Simulation summary

| Formula | System | Functional | Remark | Initial-state Zn 1s core-level binding energy shift relative to the Zn average in the defect-free film [eV] | Initial-state Zn 1s core-level binding energy shift relative to the same atom in the defect-free structure [eV] |
|---|---|---|---|---|---|
| gallium zinc oxide (amorphous, 1 Ga per 5 Zn) | Zn atom (bonded to 3 O; to 4 O without the defect; 3.59 Å from the defect) at interstitial H (charge -1; as H on metal; nearest metals Zn at 1.6 Å, Zn at 1.7 Å, Zn at 3.1 Å, Zn at 3.5 Å and Ga at 3.5 Å) | r²SCAN | not checked against measurements; a learned potential made the glass; usually not the lowest form at this charge; includes a lasting rearrangement of the glass; without the cell's charged background, about 0.2 eV higher per unit of positive charge; with the core hole its sign may differ | 0.56 | 0.62 |
| indium zinc oxide (amorphous, 1 In per 5 Zn) | Zn atom (bonded to 3 O; to 4 O without the defect; 3.40 Å from the defect) at an O vacancy with one H 2.2 Å away (charge -1; as H on metal; the missing O was bonded to 4 Zn; the metals nearest to the vacant site are Zn at 1.6 Å, Zn at 1.6 Å, Zn at 1.9 Å, Zn at 2.3 Å and Zn at 3.4 Å) | r²SCAN | not checked against measurements; a learned potential made the glass; it may ionize in a larger cell; metals trap two of the electrons, and in HSE06 such forms are almost never as stable as charge +1; without the cell's charged background, about 0.2 eV higher per unit of positive charge; with the core hole its sign may differ | 0.76 | 0.48 |
| amorphous In-Ga-Zn oxide (In:Ga:Zn = 1:1:4) | Zn atom (bonded to 5 O; 2.53 Å from the defect) at interstitial H (charge +1; as a hydroxyl; nearest metals Zn at 2.4 Å, In at 2.5 Å, Zn at 2.5 Å, In at 2.6 Å and Zn at 2.7 Å) | r²SCAN | not checked against measurements; a learned potential made the glass; includes a lasting rearrangement of the glass; without the cell's charged background, about 0.2 eV higher per unit of positive charge; with the core hole its sign may differ | -0.40 | 0.18 |
| gallium zinc oxide (amorphous, 1 Ga per 2 Zn) | Zn atom (bonded to 4 O; 3.87 Å from the defect) at an O vacancy holding one H (charge -1; as H on metal; the missing O was bonded to 3 Ga; nearest metals Ga at 1.5 Å, Ga at 1.9 Å, Ga at 2.0 Å, Zn at 2.5 Å and Zn at 3.4 Å) | r²SCAN | not checked against measurements; a learned potential made the glass; it may ionize in a larger cell; metals trap two of the electrons, and in HSE06 such forms are almost never as stable as charge +1; without the cell's charged background, about 0.2 eV higher per unit of positive charge; with the core hole its sign may differ | -0.92 | -0.22 |
| gallium zinc oxide (amorphous, 2 Ga per 1 Zn) | Zn atom (bonded to 4 O; 3.75 Å from the defect) at an O vacancy (charge 0; the missing O was bonded to 2 Ga and 1 Zn; nearest metals Ga at 1.5 Å, Ga at 1.6 Å, Zn at 2.4 Å, Zn at 3.1 Å and Ga at 3.2 Å) | r²SCAN | not checked against measurements; a learned potential made the glass; with the core hole its sign may differ | 0.10 | -0.13 |
| gallium zinc oxide (amorphous, 1 Ga per 1 Zn) | Zn atom (bonded to 5 O; 3.53 Å from the defect) at interstitial H (charge -1; as H on metal; nearest metals Zn at 1.6 Å, Zn at 1.8 Å, Ga at 3.1 Å, Ga at 3.2 Å and Zn at 3.3 Å) | r²SCAN | not checked against measurements; a learned potential made the glass; usually not the lowest form at this charge; without the cell's charged background, about 0.2 eV higher per unit of positive charge; with the core hole its sign may differ | -0.24 | -0.05 |
| amorphous indium gallium zinc oxide with an atomic ratio of In:Ga:Zn = 2:1:2 | Zn atom (bonded to 5 O; 2.50 Å from the defect) at interstitial H (charge -1; as a hydroxyl; nearest metals Zn at 2.4 Å, Zn at 2.5 Å, In at 2.7 Å, In at 2.9 Å and In at 3.0 Å) | r²SCAN | not checked against measurements; a learned potential made the glass; it may ionize in a larger cell; metals trap two of the electrons, and in HSE06 such forms are almost never as stable as charge +1; includes a lasting rearrangement of the glass; without the cell's charged background, about 0.2 eV higher per unit of positive charge; with the core hole its sign may differ | -0.47 | -0.24 |
| indium zinc oxide (amorphous, 1 In per 2 Zn) | Zn atom (bonded to 4 O; 3.44 Å from the defect) at an O vacancy (charge +2; the missing O was bonded to 2 In and 1 Zn; nearest metals In at 2.1 Å, Zn at 2.2 Å, In at 2.3 Å, Zn at 2.6 Å and Zn at 3.2 Å) | r²SCAN | not checked against measurements; a learned potential made the glass; without the cell's charged background, about 0.2 eV higher per unit of positive charge; with the core hole its sign may differ | -0.24 | -0.06 |
| indium zinc oxide (amorphous, 2 In per 1 Zn) | Zn atom (bonded to 4 O; 3.86 Å from the defect) at an O vacancy (charge 0; the missing O was bonded to 3 In; nearest metals In at 1.3 Å, In at 1.7 Å, In at 3.4 Å, Zn at 3.5 Å and In at 3.5 Å) | r²SCAN | not checked against measurements; a learned potential made the glass; the structure isn't a minimum in HSE06; it may ionize in a larger cell; includes a lasting rearrangement of the glass; with the core hole its sign may differ | 0.29 | 0.02 |
| amorphous indium gallium zinc oxide with an atomic ratio of In:Ga:Zn = 1:1:2 | Zn atom (bonded to 4 O; 2.46 Å from the defect) at interstitial H (charge -1; as a hydroxyl; nearest metals Zn at 2.4 Å, Zn at 2.5 Å, Zn at 2.6 Å, Zn at 2.7 Å and In at 2.8 Å) | r²SCAN | not checked against measurements; a learned potential made the glass; it may ionize in a larger cell; metals trap two of the electrons, and in HSE06 such forms are almost never as stable as charge +1; without the cell's charged background, about 0.2 eV higher per unit of positive charge; with the core hole its sign may differ | -0.31 | -0.28 |
| amorphous indium gallium zinc oxide with an atomic ratio of In:Ga:Zn = 5:1:6 | Zn atom (bonded to 4 O; 2.59 Å from the defect) at an O vacancy with one H 3.7 Å away (charge -1; as H on metal; the missing O was bonded to 2 In and 2 Zn; the metals nearest to the vacant site are Zn at 1.8 Å, In at 2.0 Å, Zn at 2.3 Å, In at 2.7 Å and In at 3.4 Å) | r²SCAN | not checked against measurements; a learned potential made the glass; it may ionize in a larger cell; metals trap two of the electrons, and in HSE06 such forms are almost never as stable as charge +1; without the cell's charged background, about 0.2 eV higher per unit of positive charge; with the core hole its sign may differ | -0.03 | 0.09 |